First-principles data

Crystal  Case  Theory  Remark  Built-in bias from the top-minus-bottom electron barrier difference at zero electric displacement [V]
a shorted capacitor of polar (Pca21) Hf0.5Zr0.5O2 (001) between Mo(110) electrodes  8 cation planes thick, ordered alloy, bcc Mo strained to fit the film, abrupt single-domain model, polarization counted from cubic fluorite, with 1 O added for each outermost cation at its top interface  PBEsol on r2SCAN+rVV10 geometries  not checked against measurements; such voltages were far off in lab checks, mostly with the wrong sign  0.24